Task: estimate the DFT (r2SCAN) result for the vacancy–H complex (V_As–Hᵢ) in zincblende AlAs (charge 0, C2v symmetry) (remark: the cell may be too small; may depend on the cell's size and k-points).
Answer: mean distance from H to 2 Al neighbours (for the defect's H) 1.835 Å and net spin moment 0 μB